We ran DFT-r2SCAN on Y3LiAl2 (space group P4/mmm) (remark: without LO-TO splitting) and found that its highest zone-center phonon frequency is 306 cm-1.
When ZrSnSi2CGe3 (space group #8) is calculated with DFT-r2SCAN (remark: without LO-TO splitting), the highest zone-center phonon frequency is 708 cm-1.
When CaSe3 (space group #41) is calculated with MACE-MPA-0 (machine-learned potential) (remark: without LO-TO splitting), the highest zone-center phonon frequency is 238 cm-1.
We ran DFT-r2SCAN on ZnIn2TiO6 (space group #146) (-4.5% uniaxial strain along [0001]) (remark: without LO-TO splitting) and found that its highest zone-center phonon frequency is 686 cm-1.
We ran DFT-PBEsol on ordered Ga0.25Al0.75N (space group #121) (remark: without LO-TO splitting) and found that its highest zone-center phonon frequency is 711 cm-1.
We ran DFT-PBEsol on AuSnAs (space group R3m) (remark: without LO-TO splitting) and found that its highest zone-center phonon frequency is 271 cm-1.
When NaAgAl2S4 (space group #82) (-1% biaxial strain in the (001) plane) is calculated with CHGNet 0.3.0 (machine-learned potential) (remark: without LO-TO splitting), the highest zone-center phonon frequency is 357 cm-1.
When ordered CsBa0.25Sr0.75Bi (space group #121) (+1.6% biaxial strain in the (001) plane, other dimensions held) is calculated with DFT-r2SCAN (remark: without LO-TO splitting), the highest zone-center phonon frequency is 129 cm-1.
We ran PET-OMAD-S (machine-learned potential) on CSi5 (space group #156) (remark: without LO-TO splitting) and found that its highest zone-center phonon frequency is 727 cm-1.
When TaVMoRu (space group #99) (+1.5% biaxial strain in the (100) plane, other dimensions held) is calculated with DFT-PBEsol (remark: without LO-TO splitting), the highest zone-center phonon frequency is 291 cm-1.
When TiGaAs (space group #129) is calculated with PET-OMat-S (machine-learned potential) (remark: without LO-TO splitting), the highest zone-center phonon frequency is 246 cm-1.
When CaTlO6I (space group #149) (on the lattice of BaTlO6I) is calculated with r2SCAN+D3(BJ)-ATM (remark: without LO-TO splitting), the highest zone-center phonon frequency is 636 cm-1.